Calculated properties

Zr$_4$HfSc$_7$Ba$_4$AsS$_{23}$ [P1] by r2SCAN+rVV10 → modulus of rigidity (G) 27 GPa, Young's modulus of elasticity 68 GPa
AlV$_2$O$_6$F·2H$_2$O [C2/m] by r2SCAN+rVV10 → net magnetization 0.00 μB per atom